First-principles data

Crystal; Case; Theory; Remark; Mean reaction energy per molecule [eV]; Reaction energy of putting back the most weakly held molecule [eV]
(OH + H)/Si(100)-(2×1) (1 OH and 1 H per dimer, all OH on the same side of the row); full inhibitor layer of aniline (bound by aniline → C6H6N* + H*, opening a bond of the surface), A = 1.18 nm², θ = 2.5 molecules nm⁻²; rev-vdW-DF2//r2SCAN+rVV10; "r2SCAN+rVV10 missed its lab check on layers' densities and losses; this layer may not form"; -0.72; -0.55